Simulation summary

CaZnGa₃ (I4mm) by r²SCAN → Vzz at the Ca nucleus 1.13 ×10²¹ V/m², EFG asymmetry parameter η at the Ca site 0.00, Ca NQCC (absolute value) 1.11 MHz, highest Ca NQR frequency 0.238 MHz, Vzz at the Zn nucleus -3.54 ×10²¹ V/m², EFG asymmetry parameter η at the Zn site 0.00
LaYRu₄P₄ (P4/mmm) by r²SCAN → Vzz at the Ru nucleus 1.74 ×10²¹ V/m², EFG asymmetry parameter η at the Ru site 0.63, Ru NQCC (absolute value) 19.4 MHz, highest Ru NQR frequency 5.45 MHz
YZrSb₂ (R-3m) by r2SCAN+rVV10 → Vzz at the Y nucleus 1.00 ×10²¹ V/m², EFG asymmetry parameter η at the Y site 0.00, Vzz at the Zr nucleus -1.78 ×10²¹ V/m², EFG asymmetry parameter η at the Zr site 0.00, Zr NQCC (absolute value) 7.58 MHz, highest Zr NQR frequency 2.27 MHz
C₁₉H₁₃ClO (Pc) by r2SCAN+rVV10 → Vzz at the O nucleus -17.2 ×10²¹ V/m², EFG asymmetry parameter η at the O site 0.10, O NQCC (absolute value) 10.6 MHz, highest O NQR frequency 3.18 MHz, Vzz at the Cl nucleus 34.0 ×10²¹ V/m², EFG asymmetry parameter η at the Cl site 0.13
BiTeSe4 (P2/m) by r2SCAN+rVV10 → Vzz at the Bi nucleus 6.64 ×10²¹ V/m², EFG asymmetry parameter η at the Bi site 0.85, Bi NQCC (absolute value) 67.8 MHz, highest Bi NQR frequency 10.6 MHz, Vzz at the Te nucleus -3.60 ×10²¹ V/m², EFG asymmetry parameter η at the Te site 0.76
Y₆As₂TeSe₃ (C2/m) by r2SCAN+rVV10 → Vzz at the As nucleus 1.08 ×10²¹ V/m², EFG asymmetry parameter η at the As site 0.08, As NQCC (absolute value) 8.16 MHz, highest As NQR frequency 4.08 MHz, Vzz at the Te nucleus -1.75 ×10²¹ V/m², EFG asymmetry parameter η at the Te site 0.09
Hg₃GeTe₂F₆ (P-3m1) by r2SCAN+rVV10 → Vzz at the Ge nucleus 0.71 ×10²¹ V/m², EFG asymmetry parameter η at the Ge site 0.00, Ge NQCC (absolute value) 3.37 MHz, highest Ge NQR frequency 0.562 MHz, Vzz at the Te nucleus -12.8 ×10²¹ V/m², EFG asymmetry parameter η at the Te site 0.00
TiNb₃Mo (Cm) by r²SCAN → Vzz at the Ti nucleus -1.04 ×10²¹ V/m², EFG asymmetry parameter η at the Ti site 0.32, Ti NQCC (absolute value) 6.22 MHz, highest Ti NQR frequency 1.32 MHz, Vzz at the Mo nucleus 2.48 ×10²¹ V/m², EFG asymmetry parameter η at the Mo site 0.65